Computed values

According to r2SCAN+D3(BJ), C<sub>2</sub>H<sub>8</sub>N<sub>4</sub>O<sub>3</sub> [P2<sub>1</sub>/c] (under an applied pressure of 0.5 GPa) (remark: doubtful) has a hole effective mass m<sub>h</sub>* harmonically averaged over directions of 4.040 m_0.
At the PBEsol level, IrMoO<sub>5</sub> [Amm2] (under an applied pressure of 2 GPa) shows a DOS within ~0.2 eV of E<sub>F</sub> of 0.262 states/eV per atom.
At the HSE06 level, MnIn<sub>2</sub>S<sub>2</sub>Se<sub>2</sub> [C2] (ferromagnetic alignment) shows a maximum site-projected spin moment of 4.423 μB.
At the HSE06+D3 level, C4H6O2 [Fdd2] shows a theoretical E<sub>g</sub> of 6.26 eV.